* hydrogenated amorphous silicon carbonitride (a-SiCN:H, 39 at.% H, Si36N22C28H54 cell), reaction Si-CH3 + HF → Si-F + CH4 of one molecule with one Si-CH3 bond, for one 1.86 Å Si–C bond selected for low transition-state energy, attacked Si coordinated by 2 N and 2 C, leaving C by 3 H and 1 Si, at 110°, 111° and 112° to the breaking bond: r2SCAN on r2SCAN+rVV10 geometries (remark: not checked against measurements; the glass is a bond-switching model) relative energy ΔE of the reactant complex (free gas + empty glass = 0) -0.20 eV
* organosilicate glass (SiCOH) with two methyl groups to three Si (modelled as Si27C18O45H54), reaction Si-CH3 + H2S → Si-SH + CH4 of one molecule with one Si-CH3 bond, at one 1.83 Å bond picked as typical, with the attacked Si bonded to 3 O and 1 C, and the leaving C to 3 H and 1 Si at angles of 109°, 110° and 113° to the bond: PBE0-D3(BJ) on r2SCAN+rVV10 geometries (remark: not checked against measurements; the glass is a bond-switching model) relative energy ΔE of the reactant complex (free gas + empty glass = 0) -0.42 eV